DFT results

[DFT (PBEsol)] monoclinic ZrO2 (zirconia) [C2/m], (100) face, 6.3 Å thick film: computed band gap = 4.40 eV; vs expt.: bulk ZrO2 (phase not stated): band gap = 5.8 eV (indirect)